DFT results

Compound  Space group  Case  Theory  Remark  a_iso(²⁷Al) [MHz]  ²⁷Al dipolar hyperfine coupling b (A∥ = a_iso + 2b) [MHz]
wurtzite AlN  P63mc  O on N's site, charge 0, spin 1/2, about Cs symmetry, nucleus: Al with 3 N at 1.88 to 1.94 Å and 1 O at 2.03 Å, with the most spin, mean of 2 alike  r2SCAN on HSE06 geometries  this charge is never the stable one; the isotropic part lacks core polarization  194  16.3
corundum (Al2O3)  -  iron interstitial (Fe_i), charge +3, spin 1/2, about Ci symmetry, nucleus: Al with 6 O at 1.80 to 2.10 Å, 2.85 Å from the atom with the most spin, mean of 2 alike, the lower in isotropic coupling's size of 2 such  HSE06  the isotropic part lacks core polarization  3.09  1.03